According to LAK on r2SCAN geometries, an In atom (bonded to 5 O; to 4 O without the defect; 1.88 Å from the defect) at an O vacancy (charge +2; the missing O was bonded to 3 In; nearest metals In at 1.9 Å, In at 2.1 Å, In at 2.6 Å, Zn at 2.9 Å and Zn at 3.3 Å) in amorphous In-Zn oxide (In:Zn = 1:1) (remark: such values missed their lab check, which had only other elements; a learned potential made the glass) has a QCC C_Q for In-115 of 354 MHz.
According to r2SCAN+rVV10//rev-vdW-DF2, H elimination from cyclo[CH(SiH₃)CHCHCHCH]* to give cyclo[CH(SiH₂)CHCHCHCH]* + H* on the Si-terminated (011) face of RhSi in the MnP structure (b < a < c) (remark: the same calculation in rev-vdW-DF2 missed its lab check; the barrier may be too low, as DFT didn't follow the whole path; it probably has a faster way to split) has a transition-state energy relative to the gas-phase reactant of -1.98 eV.
According to ωB97M-V//ωB97X-D3(BJ), the gas-phase dissociative ionization e⁻ + SnHMe2 → SnMe2 + H⁺ + 2 e⁻ (remark: not checked against measurements) has a reaction threshold energy from thermochemistry at 0 K of 15.40 eV.
At the RPBE//rev-vdW-DF2 level, the elementary step RhCl(CO)₂* + AlCl₂* → Rh(CO)₂* + AlCl₃* on Al/Rh-terminated RhAl(110) (remark: close to its periodic image, so may depend on the cell's size; the saddle is only one stage's, and another may be higher; DFT didn't follow the whole path) shows an E_act vs. separately adsorbed reactants of 0.07 eV.
At the hybrid DFT (HSE06) level, W on In's site in InGaZnO4 (P2/m) (with its cations ordered, on the In site with 6 O neighbours at a mean 2.19 Å, net spin 1 μB at charge +2 and 2 μB at charge +1) (remark: from an extrapolated curve; such values missed their lab check) shows a ΔE_rel at q = +1, initial geometry q = +2 of 0.93 eV and a Huang–Rhys factor in charge state +1, starting from the geometry of charge state +2 of 20.
According to ωB97X-D3(BJ), gaseous Ga(SiCl2F)F2 has a total dipole moment of 2.09 D.
According to HSE06 at r2SCAN's lattice, Si at the Hf position neighboring Ca at the Hf position (Si_Hf–Ca_Hf) in monoclinic HfO₂ (P2₁/c) (charge -2, C1 symmetry, local vibrational mode: the highest of 2, mainly a stretch of O-Si) (remark: its lab check passed, but had no case like this; the structure may be metastable in r2SCAN) has a mode frequency (harmonic) of 990 cm-1.
According to a collision-limit estimate on PBE0-D3(BJ), the gas-phase reaction HfCpF3 → HfCpF2 + F (remark: not checked against measurements) has a log10 of the upper limit to the high-pressure-limit rate constant (s⁻¹) at 200 °C of -51.2, a log10 of the upper limit to the high-pressure-limit rate constant (s⁻¹) at 300 °C of -39.1 and a log10 of the upper limit to the high-pressure-limit rate constant (s⁻¹) at 400 °C of -30.6.
According to transition-state theory on rev-vdW-DF2//r2SCAN+rVV10, the reaction O-H* + HfCp2Me2 → O-Hf(C5H5)2Me* + CH4 (HfCp2Me2 = bis(cyclopentadienyl)dimethylhafnium) on amorphous TiO2 with 4.1 OH per nm² (1.46 nm² cell, gas at 10 Pa) (remark: this method missed its lab check on sticking probabilities; one patch of a glass that a learned potential made) has a log10 of the net rate per site in s⁻¹ at 150 °C, ignoring competing reactions of 4.1, a log10 of the net rate per site in s⁻¹ at 250 °C, ignoring competing reactions of 3.5, a log10 of the net rate per site in s⁻¹ at 350 °C, ignoring competing reactions of 2.7 and a log10 of the net rate per site in s⁻¹ at 450 °C, ignoring competing reactions of 2.0.
According to r2SCAN+rVV10, rutile TiO2 with 1 Si for Ti in 8 formula units ((001) film at 0% biaxial strain, space group C2/m) (remark: not checked against measurements) has a strain energy with respect to the stress-free structure of 0.0 meV per formula unit and an average in-plane stress (tensile positive) of 0.0 GPa.
According to r2SCAN-D4//ωB97X-D3(BJ), the gas-phase ion-pair formation e⁻ + InMe2(OH2) → InMe2⁻ + H2O⁺ + e⁻ (remark: not checked against measurements) has a reaction threshold energy from thermochemistry at 0 K of 11.51 eV.
At the ωB97M-V//ωB97X-D3(BJ) level, the gas-phase dissociative ionization e⁻ + SiEt2Cl2 → SiEt2Cl⁺ + Cl + 2 e⁻ (remark: not checked against measurements) shows a reaction threshold energy from thermochemistry at 0 K of 11.44 eV.
According to LAK on r2SCAN geometries, an O atom (bonded to 2 Ga and 2 Zn; 2.79 Å from the defect) at interstitial H (charge +1; as a hydroxyl; nearest metals Ga at 2.3 Å, Zn at 2.5 Å, In at 2.6 Å, In at 2.9 Å and Ga at 2.9 Å) in amorphous In-Ga-Zn oxide (In:Ga:Zn = 1:3:6) (remark: such values missed their lab check; a learned potential made the glass) has a ¹⁷O NMR quadrupolar coupling parameter C_Q of 2.78 MHz.
According to DD-r2SCAN, As at the In position (As_In) in zinc-blende InP (in its lowest form at each charge) has a relaxation volume ΔV_rel of the +2 charge state, Fermi energy at the valence band edge of -4.9 Å3, a relaxation volume for q = +2, E_F at the CBM of 23.2 Å3, a biaxial strain coefficient of the formation energy ((001) plane, tensile strain positive) in charge state +2, Fermi energy at the valence-band maximum of 20 meV/% and a strain sensitivity of the charged-state formation energy at the VBM, q = +2, uniaxial tensile stress along [110], signed per unit tensile strain of 10 meV/%.
According to harmonic transition-state theory on optB88-vdW//rev-vdW-DF2, the step Si₃H₈* + Cl* → SiH₃SiH₂SiH₂* + HCl* on the Si-terminated (111) facet of the C54 phase of TiSi₂ (remark: the same calculation in rev-vdW-DF2 missed its lab check on barriers) has a log10 of the forward rate constant in site⁻¹ s⁻¹ at 200 °C and unit coverages of 0.9, a log10 of the forward rate constant in site⁻¹ s⁻¹ at 300 °C and unit coverages of 3.1, a log10 of the forward rate constant in site⁻¹ s⁻¹ at 400 °C and unit coverages of 4.6 and a log10(k_rev/s⁻¹) at 300 °C, per site at unit coverages of 8.2.
According to DFT-PBEsol, Sr₂TiO₄ in the Ruddlesden-Popper structure with 2 substitutional Hf on the Ti sublattice per 4-formula-unit cell (lowest arrangement found, stress-free, space group P21/c, the ideal Ruddlesden-Popper cell's axes a ≤ b) (remark: not checked against measurements) has an a of 3.989 angstrom, a lattice constant b of 3.989 angstrom, a cell parameter along the c axis of 12.499 angstrom, a V/Z of 99.47 Å3 and a mean metal–anion–metal bridging angle between octahedra of 173.9 deg.
According to PBE0-D3(BJ), gaseous ZnH(nPr) has a r(Zn-H) between the central atom and the ligand of 1.530 angstrom, a r(Zn-C) between the central atom and the ligand of 1.942 angstrom, a q(Zn) of the central atom, IAO of 1.08 e and a QTAIM charge on the central Zn of 0.76 e.
According to r2SCAN+rVV10, the reaction SiH2Cl2(g) → SiH2Cl* + Cl* (dissociative adsorption; SiH2Cl goes to the Ge atom and Cl to the Si atom) at two neighbouring rebonded atoms at a step's foot (bare Si and bare Ge) on Si(001)-(2×1):H surface with SB steps of the rebonded type, bare only at the reaction site (4.73 nm² cell) has a zero-point energy correction to the activation energy from the adsorbed state of -0.01 eV, a change in the transition-state energy on including ZPE, versus separated reactants of -0.01 eV, a zero-point correction to E_ads before reaction of 0.01 eV and a zero-point energy correction to the reaction energy from the separated reactants to the product of 0.02 eV.
At the RPBE//rev-vdW-DF2 level, the reaction H2O* + Cl* → HCl* + OH* on Cu(111) (remark: not checked against measurements) shows a reaction energy at infinite separation of the adsorbed species of 1.07 eV.
According to ωB97M-V/SMD//B3LYP-D4, the wet-etch step in which aqueous F⁻ together with NH₄⁺ breaks the Si-O bond of Si(OH)₃-OSiH₃ (cluster model for SiO₂) (3 further explicit waters, etchant at 1 mol/L, its parts already together, associative path) (remark: this method missed its lab check) has a gas-phase electronic contribution to the activation free energy at 25 °C of -58.7 kJ mol⁻¹, an implicit solvation contribution to the free energy barrier at 25 °C of 45.4 kJ mol⁻¹, a vibrational zero-point term in the activation Gibbs energy at T = 25 °C of 13.6 kJ mol⁻¹, a thermal enthalpy term in the activation free energy at 25 °C of -3.5 kJ mol⁻¹ and an entropic contribution (−TΔS‡) to the Gibbs free energy of activation at 25 °C of 63.0 kJ mol⁻¹.
According to HSE06 ΔSCF on r2SCAN+rVV10 geometries, an N atom (bonded to 3 H, and to Al of the surface) of intact adsorbed NH3 on a-Al₂O₃ functionalized with OH at 7.2 groups/nm² (coverage 0.90 per nm²) (remark: not checked against measurements; one small patch, and a learned potential made the glass; the surface is metastable, as it has a lower form) has a N 1s core-level shift with respect to N bound to 3 H atoms in gaseous NH₃ of 1.26 eV.
According to ωB97M-V/C-PCM//B3LYP-D4, the aqueous reaction H2O2 + GeH2(OH)(GeH3) → H2O + GeH2(OH)(OGeH3) (undissociated molecules at 1 mol/L in pure water, no explicit solvent) (remark: checked against only a few measurements) has a ΔG of reaction (25 °C) of -367.5 kJ mol⁻¹.
According to DFT-PBEsol, a 5-atom Ru cluster on the bare m-ZrO₂(-111) surface (lowest form found, unreacted with the surface) (remark: the same calculation in r2SCAN+rVV10 missed its lab check) has an energy per metal atom referenced to the bulk phase of the metal of 2.56 eV, an average binding energy per atom of the supported cluster, free-atom reference (positive = bound) of 5.21 eV and a fragmentation energy, N → 3 + 2 atoms, both fragments adsorbed of 3.58 eV.
According to DFT-PBEsol, the Ru monomer on Ta(110) with a quarter of the first-layer atoms replaced by Ti (remark: the same calculation in r2SCAN+rVV10 missed its lab check on metal adatoms; the added element's arrangement is assumed) has an E_b of the adatom relative to the free atom (negative = bound) of -7.830 eV.
According to PW6B95-D3(BJ)//ωB97X-D3(BJ), the gas-phase silylation Ti(N(CH3)2)2Cl2 + SiH4 → Ti(N(CH3)2)2(SiH3)Cl + HCl (remark: not checked against measurements) has a H(products) − H(reactants) at 298 K of 176.4 kJ mol⁻¹.
At the hybrid DFT (HSE06) level, Mo3B2 (P4/mbm) (r2SCAN structure) shows a product of bulk resistivity and electron mean free path for current along a, with constant mean free path of 8.34 ×10⁻¹⁶ Ω m², a ρλ along the c axis at constant λ of 10.1 ×10⁻¹⁶ Ω m² and a ρ×λ figure of merit (constant mean free path, from the isotropic average of the conductivity tensor) of 8.85 ×10⁻¹⁶ Ω m².
At the transition-state theory on rev-vdW-DF2//r2SCAN+rVV10 level, the reaction Hf(NMe2)4 → C8H23HfN4* + H* (by C-H scission; Hf(NMe2)4 = tetrakis(dimethylamido)hafnium) at a full inhibitor layer of trimethoxy(phenyl)silane (bound by SiPh(OMe)3 → SiC9H13O3* + ½ H2; 1.3 per nm²) on clean (110) facet of W (1.48 nm² cell, gas at 10 Pa) (remark: not checked against measurements; other bonds change too; with estimated vibrations) shows a log10 k_r (reverse reaction, k_r in s⁻¹) at 250 °C of 0.0.
According to r2SCAN+rVV10//rev-vdW-DF2, the dissociation of adsorbed CCN into adsorbed C2 and N on the Al/Ir-terminated IrAl(110) surface (remark: the same calculation in rev-vdW-DF2 missed its lab check) has an activation energy from the adsorbed reactant of 1.91 eV.
According to RPBE//rev-vdW-DF2, adsorbed CH₂C(CH₂)C(CH₂)CH₂ on the Ru/Si-terminated (110) surface of CsCl-type RuSi (remark: the same calculation in rev-vdW-DF2 missed its lab check) has a formation energy with CH₄(g) and H₂(g) as reference states of 8.17 eV.
According to PBE0-D3(BJ)//ωB97X-D3(BJ), the gas-phase dissociation EtPO3H2 → CH3CH2PO2OH + H (parent molecule: ethylphosphonic acid) (remark: not checked against measurements) has a bond dissociation energy at 0 K of 4.59 eV.
According to RPBE, F at an interstitial site (Fᵢ) in VSi₂ (vanadium silicide) (P6₂22) (remark: not checked against measurements) has a ΔE_f relative to the most stable F site (V-rich limit set by E_f = 0 for a native defect) of 1.59 eV, a ΔE_f relative to the most stable F site (Si-rich limit set by E_f = 0 for a native defect) of 2.60 eV and an E_f − E_f,min for F sites at mid-range chemical potentials of 0.98 eV.
According to PBE0-D3(BJ)//ωB97X-D3(BJ), the reaction Ga(O)H(g) + e⁻ → GaO⁺(g) + H⁻(g) + e⁻ (remark: not checked against measurements) has a reaction threshold energy from thermochemistry at 0 K of 12.04 eV.